Al2GaSSe2, atomically thin sheet by PET-OMat-S (machine-learned potential) => E_form -0.7 eV per atom
(010)-oriented NiPtV surface in Imm2, 3.7 Å thick by DFT (PBE) => E_surf 2.7 J/m2
CdMgO4Zn2 in P3m1, neutral Zn-on-Cd antisite defect (Zn_{Cd}), 32-atom supercell, referenced to the pure elements by DFT-LDA => formation enthalpy -1.2 eV
(010)-oriented marcasite-type nickel diantimonide surface, 6.4 Å thick by DFT (PBEsol) (remark: doubtful: it includes the strain energy of another functional's geometry) => E_surf 1.0 J/m2